{"compound": "pristine NiSi(010) in the Pnma setting with b as the smallest lattice parameter", "system": "C atom (bonded to 3 H and C; 2.9 Å above the adsorbate-free surface's top heavy atom; one of 2 alike) of intact adsorbed SiH2(NEt2)2, θ = 0.44 nm⁻²", "method": "RPBE ΔSCF on r2SCAN+rVV10 geometries", "remark": "not checked against measurements; the thin slab distorts; the surface is metastable, as it has a lower form", "core-level C 1s binding-energy shift (relative to C bonded to 3 H and C in gaseous SiH2(NEt2)2, after adding the adsorbate-free surface's work function) [eV]": -0.65}
{"compound": "α-cristobalite SiO2(101) with 4.9 single silanols per nm²", "system": "C atom (bonded to 2 H, C and Al; C-C 1.54 Å, C-Al 1.97 Å) of intact adsorbed AlEt2Cl, coverage 0.61 per nm²", "method": "HSE06 ΔSCF on r2SCAN+rVV10 geometries", "remark": "not checked against measurements", "core-level C 1s binding-energy shift (relative to C bonded to 2 H, C and Al in gaseous AlEt2Cl) [eV]": -0.84}
{"compound": "bare Ru(0001)", "system": "C atom (bonded to O and Cr, and to 3 Ru of the surface; one of 3 alike) of intact adsorbed Cr(CO)6, coverage 0.99 per nm²", "method": "RPBE ΔSCF on r2SCAN+rVV10 geometries", "remark": "not checked against measurements; at best metastable, as a reacted form is lower", "C 1s CLS with the bare substrate's work function added, vs. gaseous Cr(CO)₆ (C site bonded to O and Cr) [eV]": -3.11}
{"compound": "clean (0001) surface of cobalt", "system": "C atom (bonded to H and 2 C, and to Co of the surface; C-C 1.43 to 1.44 Å, C-surface Co 2.02 Å; one of 2 alike) of intact adsorbed PhSH, θ = 1.19 nm⁻²", "method": "PBEsol ΔSCF on r2SCAN+rVV10 geometries", "remark": "not checked against measurements; at best metastable, as a reacted form is lower", "core-level C 1s binding-energy shift (relative to C bonded to H and 2 C in gaseous PhSH, C-C 1.39 Å, the higher in binding energy of 2 such, after adding the adsorbate-free surface's work function) [eV]": -0.88}
{"compound": "amorphous HfO₂ with 6.7 OH groups/nm²", "system": "C atom (in C2H5Zn; bonded to 2 H, C and Zn) of the adsorbed product of the step O-H* + ZnEt2 → O-ZnEt* + C2H6, θ = 0.84 nm⁻²", "method": "HSE06 ΔSCF on r2SCAN+rVV10 geometries", "remark": "not checked against measurements; one small patch, and a learned potential made the glass; the product may have lower forms", "C 1s core-level shift vs. C bonded to 2 H, C and Zn in gas-phase ZnEt2 [eV]": -1.09}
{"compound": "pristine AlN(101̄0)", "system": "C atom (in C2H6N; bonded to 2 H and N, and to N of the surface) of reacted Sn(NMe2)4 (split into C4H12N2Sn (on Al and N), C2H6N (on Al and N) and C2H6N (on Al)), θ = 0.59 nm⁻²", "method": "HSE06 ΔSCF on r2SCAN+rVV10 geometries", "remark": "not checked against measurements; other products may be lower", "carbon 1s binding energy minus that of carbon bonded to 3 hydrogen atoms and one nitrogen atom in gaseous Sn(NMe2)4 [eV]": 0.78}
{"compound": "SiO₂/4H-SiC (polar faces)", "system": "C atom (bonded to 4 Si at 1.85 to 2.14 Å; 3.0 Å from the defect's centre; 3.9 Å into the 4H-SiC from the interface at the Si face (0001) of 4H-SiC) at a C vacancy (charge -2; 6.4 Å into the 4H-SiC from the interface at the Si face (0001) of 4H-SiC) in a stack", "method": "r2SCAN ΔSCF on HSE06 geometries", "remark": "atoms' shifts narrowly missed their lab check; one small model of the interface", "C 1s core-level shift relative to the same atom in the defect-free structure [eV]": -1.37}
{"compound": "unpassivated Si(111) surface in the 2×2 adatom–rest-atom structure", "system": "C atom (in CH3AlCl; bonded to 3 H and Al) of reacted AlMe2Cl (split into CH3AlCl (on Si) and CH3 (on Si)), θ = 0.65 nm⁻²", "method": "HSE06 ΔSCF on r2SCAN+rVV10 geometries", "remark": "not checked against measurements; the real surface's full reconstruction is left out; other products may be lower", "C 1s binding energy shift relative to C bonded to 3 H and Al in gas-phase AlMe2Cl [eV]": -1.45}